Computed values

crystal	symmetry	theory	theoretical bandgap energy [eV]
rhombohedral FeNiO3	R-3, No. 148	PBEsol+DMFT	0.00
rhombohedral YZnPO	R-3m, No. 166	HISS	2.31
SrIrZn2	Cm	DFT-PBEsol	0.00
cubic Ca2AuPd	Fm-3m, No. 225	HSEsol	0.00
Ga4BSb5	R3m	DFT-HSE06	0.00
KCe2FeO6	R-3	DFT-r2SCAN	1.06
tetragonal Zr2AuCu	I4/mmm, No. 139	DFT-HSE06	0.00
tetragonal PdAuIn4	P4/mmm, No. 123	HSEsol+SOC	0.00